DFT results

Q: What does r²SCAN give for Sr₂PtAl intermetallic [R3m]?
A: The near-Fermi-level density of states (DOS, window half-width ≈ 0.2 eV) is 0.771 states/eV per atom and the mean carrier speed at the Fermi energy is 4.500 10⁵ m/s.

Q: What does PET-OMat-S (machine-learned potential) give for RbYCl₂Br₂ [R3m]?
A: The single-crystal elastic constant C11 is 14.76 GPa, the single-crystal elastic constant C12 is 41.60 GPa, the single-crystal elastic constant C13 is 14.63 GPa, the single-crystal elastic constant C33 is 26.35 GPa and the single-crystal elastic constant C44 is 11.60 GPa.

Q: What does r²SCAN give for low quartz (silicon dioxide)?
A: The computed band gap E_g is 6.6 eV.
When it is measured, the band gap is 8.9 eV (hexagonal, direct).

Task: estimate the DFT-LDA result for Sr₂MgCd₃ intermetallic [Cm].
Answer: computed band gap E_g 0.0 eV

Q: What does GGA-PBEsol give for GePb₄C₄Sn [I4̄]?
A: The enthalpy of formation is 1.2 eV/atom.

Q: What does GGA-PBEsol give for Ta2Nb7 [C2/m] (at 6 GPa)?
A: The volume per atom is 17 A^3/atom.

Q: What does GGA-PBEsol give for cadmium zinc selenide (Cd₃Zn₂Se₅) [I4̄m2]?
A: The theoretical density is 5.558 g/cm3, the mean nearest-neighbour distance is 2.528 Å, the lattice parameter a is 4.158 Å, the c lattice constant is 29.82 Å and the avg. NN distance at the Se site (4 neighbors) is 2.561 Å.

Task: estimate the GGA-PBEsol result for Al₅As₄Sb [I4̄].
Answer: volume per atom 24 A^3/atom

Task: estimate the OFR2 result for magnesium manganese oxide (Mg₇MnO₈) [P4/mmm].
Answer: maximum site-projected spin moment 4.445 μB

Task: estimate the HSE result for molybdenum digermanide [P6₂22] (-0.75% biaxial strain in the (0001) plane).
Answer: computed band gap E_g 0.4 eV
In experiments on unstrained MoGe2 (phase not stated), the band gap is 0 eV (metallic, no gap).

Q: What does evGW0@r²SCAN give for In₄SiS₄ [Cc] (+2% uniaxial strain along [010])?
A: The computed smallest direct gap is 1.096 eV.

Task: estimate the rVV10 result for C₂H₄N₂NiSe₄ [P2₁/c].
Answer: average first-shell bond length around the Se site 1.896 Å

Task: estimate the r²SCAN result for chromium iridium nitride (Cr₃IrN) [Pm3̄m] (remark: doubtful).
Answer: frequency of the lowest Γ-point optical mode (negative values denote imaginary frequencies) 131.5 cm^-1

Task: estimate the optB88-vdW result for Sr₃Pd intermetallic [P6₃22] (remark: doubtful: the average over energy may be far from the value at the Fermi level itself, and can even change the other way).
Answer: near-Fermi-level density of states (DOS, window half-width ≈ 0.2 eV) 0.537 states/eV per atom

Q: What does DFT-LDA give for Ti₄CdSiC₂ [P6̄m2]?
A: The enthalpy of formation is -0.8 eV/atom.

Task: estimate the r²SCAN-L result for ScCu₅ intermetallic [F4̄3m].
Answer: near-Fermi-level density of states (DOS, window half-width ≈ 0.2 eV) 0.619 states/eV per atom